Calculated properties

crystal, space group, method, calculated VBM–CBM gap [eV]
YCoAl, Pnma, GGA-PBEsol, 0.00
PbIn16Se7S16, Cmm2, HSEsol, 1.88
Ni5AlSi, P4/mmm, r2SCAN meta-GGA, 0.00
C3H3O3N3, C2/c, DD-RSH-CAM, 9.25